Simulation summary

[DFT-PBE] LaF3 in Pnma, +1% uniaxial strain along [100]: E_strained − E_unstrained = 0.424 meV atom⁻¹, uniaxial stress σ (positive in tension) = 0.908 GPa
[DFT-PBEsol] GaInN2 in P3m1, +0.5% uniaxial strain along [0001]: E_strained − E_unstrained = 0.191 meV atom⁻¹, uniaxial stress σ (positive in tension) = 1.323 GPa
[DFT-PBE] Ga2SiO5 in Pnnm, +1% biaxial strain in the (010) plane, other dimensions held: E_strained − E_unstrained = 1.974 meV atom⁻¹, mean in-plane normal stress in the tension-positive convention = 2.883 GPa
[MACE-MPA-0+D3(BJ) (machine-learned potential)] MoWS4 in R3m, +3% uniaxial strain along [1-100], other dimensions held: E_strained − E_unstrained = 13.24 meV atom⁻¹, uniaxial stress σ (positive in tension) = 7.751 GPa
[DFT-PBEsol] VLiCs2O4 in Cmc2_1, +2% biaxial strain in the (001) plane, other dimensions held: E_strained − E_unstrained = 2.801 meV atom⁻¹, mean in-plane normal stress in the tension-positive convention = 1.400 GPa
[PET-MAD-S 1.6 (machine-learned potential)] B2 AlCo, +1.5% uniaxial strain along [001]: E_strained − E_unstrained = 2.050 meV atom⁻¹, uniaxial stress σ (positive in tension) = 3.882 GPa
[DFT-PBE] SiO2 in C2, +2% biaxial strain in the (001) plane (remark: doubtful): E_strained − E_unstrained = 4.913 meV atom⁻¹
[SevenNet-0 (machine-learned potential)] Ti3Hf2N5 in C2/m, -2.4% biaxial strain in the (001) plane, other dimensions held: E_strained − E_unstrained = 26.19 meV atom⁻¹, mean in-plane normal stress in the tension-positive convention = -17.52 GPa